{"compound": "PtPd3Al3Si", "space_group": "R3", "system": "Ni substituting for Pt, 1 in 4", "method": "HSE06", "remark": "doubtful: it includes the strain energy of another functional's geometry", "substitution energy [eV]": 1.03}
{"compound": "SrRhPF", "space_group": "P4/nmm", "system": "Ga-for-Rh substitution (GaRh), 1 in 8", "method": "r2SCAN+SOC", "substitution energy [eV]": 1.67}
{"compound": "SrGe2O5", "space_group": "P-1", "system": "Sb-for-Ge substitution (SbGe) (site 1 of 3), 1 in 8", "method": "HSE06", "substitution energy [eV]": 2.32}
{"compound": "Nb6PtAl", "space_group": "Pm-3", "system": "Ge-for-Al substitution (GeAl), 1 in 4", "method": "MACE-MPA-0 (machine-learned potential)", "substitution energy [eV]": -0.10}
{"compound": "NiCu2Al2", "space_group": "R-3m", "system": "Co-for-Ni substitution (CoNi), 1 in 7", "method": "PET-OMat-S (machine-learned potential)", "substitution energy [eV]": 0.43}
{"compound": "SnSi4C3Ge2", "space_group": "P3m1", "system": "As-for-C substitution (AsC) (next to 1 Si), 1 in 9", "method": "LDA", "remark": "doubtful: it includes the strain energy of another functional's geometry", "substitution energy [eV]": 1.11}
{"compound": "Ag2La4HgSn", "space_group": "Pmmm", "system": "Pb-for-Sn substitution (PbSn), 1 in 4", "method": "r2SCAN+rVV10+SOC", "remark": "doubtful: it includes the strain energy of another functional's geometry", "substitution energy [eV]": 0.23}
{"compound": "Ba2TiTaO6", "space_group": "Fm-3m", "system": "Hf-for-Ta substitution (HfTa), 1 in 4", "method": "WC", "remark": "doubtful: it includes the strain energy of another functional's geometry", "substitution energy [eV]": -1.80}
{"compound": "YCo2Ga2", "space_group": "Cmme", "system": "Ti-for-Y substitution (TiY), 1 in 6", "method": "r2SCAN", "substitution energy [eV]": 1.69}
{"compound": "GaAl3PAs3", "space_group": "Pmm2", "system": "In-for-Ga substitution (InGa), 1 in 4", "method": "SCAN+rVV10", "remark": "doubtful: it includes the strain energy of another functional's geometry", "substitution energy [eV]": 0.19}
{"compound": "BeZnSi2P4", "space_group": "I-4", "system": "Sb-for-Zn substitution (SbZn), 1 in 4", "method": "HSE06", "remark": "doubtful: it includes the strain energy of another functional's geometry", "substitution energy [eV]": 4.27}
{"compound": "Mg3Cd3S4Te2", "space_group": "Cm", "system": "Zn-for-Mg substitution (ZnMg) (site 1 of 3), 1 in 9", "method": "HSE06", "substitution energy [eV]": 1.31}